| compound | case | method | remark | result |
|---|---|---|---|---|
| β-Si3N4(0001) with 6.0 NH2 and 6.0 NH per nm² | reaction N-H* + Sn(iPr)(NMe2)3 → N-Sn(iPr)(NMe2)2* + HNMe2 (first ligand exchange), 1.50 nm² cell | HSE06-D3(BJ)//r2SCAN+rVV10 with a ωB97M-V cluster correction | r2SCAN+rVV10 missed its lab check on barriers | activation barrier (from the adsorbed state) 1.19 eV; transition-state energy (relative to the separated reactants) 0.25 eV; reverse barrier (from the adsorbed products) 0.47 eV |
| a-Si:H with C_H = 10 at.% (simulation cell: H12Si108) | reaction Si-H + NH3 → Si-NH2 + H2 of one molecule with one Si-H bond, at one representative 1.5 Å bond, attacked Si with bond lengths Si–H 1.50 Å and Si–Si 2.30, 2.32 and 2.32 Å, leaving H bonded to 1 Si | r2SCAN+rVV10 | barely checked against measurements; a learned potential made the glass; other bonds change too; probably about 0.2 eV too low, to judge by coupled cluster on molecules; the highest of 2 saddles; includes the molecule's move from another atom, where it may react more easily | activation barrier (from the molecule's lowest state beside the bond) 1.54 eV |
| RuAl(110) with 6.0 Cl per nm² on the terrace | etch step *RuCl3 + *Cl → RuCl4(g) (the Ru is an adatom, and takes Cl from the terrace), surface area of 1.00 nm² per cell | r2SCAN+rVV10 | not checked against measurements; r2SCAN+rVV10's magnetism here may be an artefact; the saddle may be that of another motion | activation barrier 0.10 eV; reverse barrier (from the adsorbed products) 0.26 eV |
| amorphous SiO2 with 4.1 F per nm² | ligand transfer F* + SiHCl(CH3)2 → H* + SiFCl(CH3)2, which hands H to a top Si atom (originally bonded to 3 O and 1 F), 1.45 nm² cell | RPBE//r2SCAN+rVV10 | r2SCAN+rVV10 missed its lab check on barriers; one patch of a glass that a learned potential made; the surface is metastable, as it has a lower form | activation barrier (from the adsorbed state) 1.65 eV; transition-state energy (relative to the separated reactants) 1.95 eV; reverse barrier (from the adsorbed products) 1.37 eV; overall barrier (largest rise from any state to a later one, desorption included) 1.95 eV |
| clean Si(001)-(2×1) apart from the reaction site | reaction GeCl3* → GeCl2* + Cl* (decomposition of an adsorbed fragment; the group's Cl moves to a surface Si atom that is two bonds from its site, and its Ge atom bonds to a surface Si atom that is two bonds from its site) at the two atoms of one dimer (Si-GeCl3 and Si-Cl), A = 2.36 nm² per surface cell | r2SCAN+rVV10 | this method missed its lab check on barriers; may be too high, as neighbouring dimers tilt alike at a saddle; the path was followed in a higher electronic state; the surface rearranged as it relaxed | activation barrier (from the start of the path) 0.35 eV; reverse barrier 1.40 eV |
| mixed SH- and H-terminated Ge(100)-(2×1), one of each on every dimer, SH all on one side of the dimer row | reaction S-H* + AlMe3 → S-AlMe2* + CH4 (first ligand exchange), A = 1.28 nm² per surface cell | HSE06-D3(BJ)//r2SCAN+rVV10 | r2SCAN+rVV10 missed its lab check on barriers | activation barrier (from the adsorbed state) 0.59 eV; transition-state energy (relative to the separated reactants) -0.32 eV; reverse barrier (from the adsorbed products) 2.03 eV; overall barrier (largest rise from any state to a later one, desorption included) 0.59 eV |
| Ge-capped Si(001)-(2×1) surface, otherwise clean | reaction SbH* → Sb* + H* (decomposition of an adsorbed fragment; the group's H moves to a surface Ge atom that is two bonds from its site) bridging the two atoms of one dimer (Ge and Ge), in-plane supercell area of 2.36 nm² | HSE06-D3(BJ)//r2SCAN+rVV10 | r2SCAN+rVV10 missed its lab check on barriers; a spin crossing wasn't calculated; the path was followed in a higher electronic state | activation barrier 0.85 eV; reverse barrier 0.84 eV |
| otherwise H-terminated 4H-SiC(000-1) | reaction PH3(g) → PH2* + H* (dissociative adsorption) at two neighbouring top atoms (bare C and bare C), A = 0.98 nm² per surface cell | ωB97M-V//r2SCAN+rVV10 | r2SCAN+rVV10 missed its lab check on barriers; a spin crossing wasn't calculated | activation barrier (from the adsorbed state) 0.10 eV; transition-state energy (relative to the separated reactants) -1.83 eV; reverse barrier 2.59 eV |
| fluorinated monoclinic HfO2(-111), with 18.3 F per nm² | ligand transfer F* + CCl4 → Cl* + CFCl3, which hands Cl to a top Hf atom (originally bonded to 5 F and 3 O), 1.31 nm² cell | rev-vdW-DF2//r2SCAN+rVV10 | r2SCAN+rVV10 missed its lab check on barriers; a lower path may exist; the starting site has a lower form; the surface is metastable, as it has a lower form | activation barrier (from the adsorbed state) 1.10 eV; transition-state energy (relative to the separated reactants) 0.75 eV; reverse barrier (from the adsorbed products) 0.10 eV |
| F-covered monoclinic ZrO2(-111), 18.0 F atoms/nm² | ligand transfer F* + AlCl(CH3)2 → Cl* + AlF(CH3)2, which hands Cl to a top Zr atom (originally bonded to 5 F and 3 O; already with 1 Cl in place of as many F), surface area of 1.33 nm² per cell | rev-vdW-DF2//r2SCAN+rVV10 | r2SCAN+rVV10 missed its lab check on barriers; a lower path may exist; the starting surface has a lower form; the surface is metastable, as it has a lower form | activation barrier (from the adsorbed state) 0.81 eV; transition-state energy (relative to the separated reactants) -0.41 eV; reverse barrier (from the adsorbed products) 0.27 eV |
| bare TiN(100) | etch step ClF3(g) → Cl (on 1 Ti) + 3 F (each on 1 Ti) (ClF3 breaking its Cl-F bond), 1.16 nm² cell | r2SCAN+rVV10 | not checked against measurements; no saddle was found | activation barrier (from the start of the path) 0.00 eV |
| hydrogen-passivated germanium (110) surface outside the reaction site | reaction F* + H* → HF(g) (recombinative desorption) at two top atoms that face each other across a trough (Ge-F and Sn-H), A = 1.36 nm² per surface cell | HSE06-D3(BJ)//r2SCAN+rVV10 with a ωB97M-V cluster correction | r2SCAN+rVV10 missed its lab check on barriers | activation barrier 1.40 eV; reverse barrier (from the adsorbed products) 0.09 eV; overall barrier (largest rise from any state to a later one, desorption included) 2.16 eV |
| bare NiO(100) | etch step CH3F(g) → CH3 (on 1 Ni) + F (on 1 Ni) (CH3F breaking its C-F bond), 1.38 nm² cell | HSE06-D3(BJ)//r2SCAN+rVV10 | not checked against measurements; no Hubbard U | activation barrier (from the adsorbed state) 2.91 eV; transition-state energy (relative to the separated reactants) 2.56 eV; reverse barrier 0.52 eV; overall barrier (largest rise from any state to a later one) 2.91 eV |